{"compound": "a-GaZnO (Ga:Zn = 5:1)", "system": "Ga atom (bonded to 4 O; 3.70 Å from the defect) at two interstitial H from a split H2 (charge 0; as one H on metal and a hydroxyl; the metals nearest to either H are Ga at 1.6 Å, Ga at 2.4 Å, Ga at 2.5 Å, Zn at 2.8 Å and Ga at 3.0 Å)", "method": "HSE06 on r2SCAN geometries", "remark": "such values missed their lab check; a learned potential made the glass", "⁷¹Ga C_Q [MHz]": 24.8}
{"compound": "a-InGaO (In:Ga = 1:1)", "system": "Ga atom (bonded to 5 O at 1.85 to 2.06 Å), defect-free, quenched sample 8", "method": "LAK on r2SCAN geometries", "remark": "such values missed their lab check; a learned potential made the glass", "⁷¹Ga C_Q [MHz]": 10.2}